When tetragonal PbCsClI2 (P4/mmm) is calculated with PBE, the hole eff. mass (directional harmonic avg.) is 0.175 m_e. When Pb4SSeTe2 (R3m) is calculated with LDA (remark: doubtful: the gap is so narrow that the bands may be inverted), the hole eff. mass (directional harmonic avg.) is 0.090 m_e. When rhombohedral Sn2AuCoZr2 (R3m) is calculated with PBE (remark: doubtful), the hole eff. mass (directional harmonic avg.) is 0.530 m_e. When Na2SiO3 (Cmc21) (+2% biaxial strain in the (010) plane) is calculated with WC (remark: doubtful), the hole eff. mass (directional harmonic avg.) is 3.270 m_e. When trigonal AgNaBr2 (P3m1) (on the lattice of NaAgCl2) is calculated with r2SCAN, the hole eff. mass (directional harmonic avg.) is 0.990 m_e. We ran PBEsol on trigonal Cd4Mg2Se3Te3 (P3m1) (-1.6% uniaxial strain along [11-20]) and found that its hole eff. mass (directional harmonic avg.) is 0.224 m_e, its elastic strain energy is 1.053 meV atom⁻¹ and its uniaxial stress (tension positive) is -0.649 GPa. When rhombohedral BiNbLi2O6 (R3) is calculated with LDA (remark: doubtful), the hole eff. mass (directional harmonic avg.) is 2.130 m_e. We ran PBEsol on Zn2InGaO5 (P63/mmc) (+3% biaxial strain in the (0001) plane, other dimensions held) (remark: doubtful) and found that its hole eff. mass (directional harmonic avg.) is 2.971 m_e.